DFT results

Task: estimate the DFT (PBEsol) result for S substituting for Se in Mg2CdZnSe4 (I-42m) (1 in 16).
Answer: energy of substitution -0.29 eV

Q: What does DFT (PBEsol) give for a Ge-for-Sn substitution (Ge_Sn) in SnZnCu2S4 (P-42c) (substituted fraction x = 1/4)?
A: The energy of substitution is 0.07 eV.

Q: What does hybrid DFT (HSE06) give for a Sb-for-As substitution (Sb_As) in Al3CuAs2Se2 (P-4m2) (substituted fraction x = 1/8) (remark: doubtful: it includes the strain energy of another functional's geometry)?
A: The energy of substitution is 1.07 eV.

Q: What does SevenNet-0 (machine-learned potential) give for an Ag-for-Fe substitution (Ag_Fe) (next to 8 Fe) in Fe3Ge (Fm-3m) (substituted fraction x = 1/24)?
A: The energy of substitution is 1.90 eV.

Q: What does hybrid DFT (HSE06) give for a Tl-for-Cd substitution (Tl_Cd) in chalcopyrite CdSiAs2 (substituted fraction x = 1/8) (remark: doubtful: it includes the strain energy of another functional's geometry)?
A: The energy of substitution is 1.51 eV.

Q: What does DFT (PBEsol) give for Mg substituting for Pd in L12 PdCu3 (Pm-3m) (1 in 8)?
A: The energy of substitution is 0.04 eV.

Task: estimate the DFT (PBEsol) result for Pb substituting for Sb in CaPt7Sb2P2 (I4/mmm) (1 in 4).
Answer: energy of substitution 0.45 eV

Q: What does DFT (r2SCAN) give for a Co-for-Pd substitution (Co_Pd) (4-fold site) in Pd2BaP2 (Cmme) (substituted fraction x = 1/12) (remark: doubtful: the cells may differ in a second way, such as a distortion that only some of them made, so their differences needn't come from the stated change)?
A: The energy of substitution is 0.57 eV.

Task: estimate the DFT (r2SCAN) result for a P-for-S substitution (P_S) (next to 4 Cd) in ZnCd3S2Te2 (Pm) (substituted fraction x = 1/8).
Answer: energy of substitution 2.23 eV

Q: What does N12 give for a S-for-As substitution (S_As) (next to 1 As) in AlInAs2 (Amm2) (substituted fraction x = 1/18) (remark: doubtful: it includes the strain energy of another functional's geometry)?
A: The energy of substitution is 0.01 eV.

Task: estimate the DFT (PBEsol) result for Si substituting for Sb (next to 3 Al and 1 Ga) in Ga6AlAs5Sb2 (P1) (1 in 6) (remark: doubtful).
Answer: energy of substitution 0.52 eV

Task: estimate the DFT-LDA result for a Co-for-Ir substitution (Co_Ir) in half-Heusler IrTaGe (substituted fraction x = 1/8) (remark: doubtful: it includes the strain energy of another functional's geometry).
Answer: energy of substitution 0.25 eV

Task: estimate the hybrid DFT (HSE06) result for Al substituting for Zn in LaAgZn2 (Fm-3m) (1 in 16).
Answer: energy of substitution -0.04 eV

Task: estimate the rev-vdW-DF2 result for Al substituting for Mo in β-MoB2 (R-3m) (1 in 8) (remark: doubtful: it includes the strain energy of another functional's geometry).
Answer: energy of substitution 1.60 eV

Task: estimate the DFT (PBEsol) result for a Nb-for-Pt substitution (Nb_Pt) in PtCuSr3O6 (C2/c) (substituted fraction x = 1/4) (remark: not the ground state).
Answer: energy of substitution -6.72 eV

Q: What does GAM give for Co substituting for Ni (site 2 of 3) in Ti4RuNi3 (P4/mmm) (1 in 12)?
A: The energy of substitution is 0.03 eV.

Q: What does r²SCAN+SOC give for a Se-for-Bi substitution (Se_Bi) in BiNa2Cs (P-3m1) (substituted fraction x = 1/8) (remark: doubtful: it includes the strain energy of another functional's geometry)?
A: The energy of substitution is -1.38 eV.

Task: estimate the MACE-MPA-0+D3(BJ) (machine-learned potential) result for a Cl-for-Br substitution (Cl_Br) in InBa3Se4Br (Fmmm) (substituted fraction x = 1/4).
Answer: energy of substitution -0.38 eV

Q: What does r²SCAN+SOC give for a Ge-for-Si substitution (Ge_Si) in La4Si2Sb (I-42d) (substituted fraction x = 1/8)?
A: The energy of substitution is -0.48 eV.

Task: estimate the MACE-MPA-0 (machine-learned potential) result for a Pd-for-Ta substitution (Pd_Ta) (7-fold site) in Ta3B4 (Immm) (substituted fraction x = 1/15).
Answer: energy of substitution 2.46 eV

Task: estimate the TPSS result for a Ge-for-Ga substitution (Ge_Ga) (site 4 of 5) in AlGa5P2As4 (Pmm2) (substituted fraction x = 1/10) (remark: doubtful: it includes the strain energy of another functional's geometry).
Answer: energy of substitution 1.50 eV

Task: estimate the MACE-MPA-0 (machine-learned potential) result for a Ni-for-Al substitution (Ni_Al) in Al2ScSi (P4/mmm) (substituted fraction x = 1/16).
Answer: energy of substitution -0.83 eV

Q: What does PET-OMat-S (machine-learned potential) give for a Ru-for-Co substitution (Ru_Co) (site 1 of 2) in Al2PtCo2IrMn2 (P-4m2) (substituted fraction x = 1/8)?
A: The energy of substitution is -0.04 eV.

Q: What does DFT (r2SCAN) give for Sc substituting for Hf in HfCo4Ga3 (P4/mmm) (1 in 4)?
A: The energy of substitution is -0.01 eV.